Simulation summary

Crystal; Case; Functional; Remark; Reaction energy (from the separated reactants to the adsorbed products, before desorption) [eV]; Desorption energy of the gaseous product [eV]
H-terminated 4H-SiC(000-1) (one H per surface C atom); etch step (*Si)3CH + NF2(g) → (*Si)3C• + NHF2(g) (NF2• taking H), 0.98 nm² cell; HSE06-D3(BJ)//r2SCAN+rVV10 with a CCSD(T) cluster correction; "not checked against measurements; on the hexagonally stacked one of this polytype's two terraces; the product is barely a minimum"; 0.73; 0.37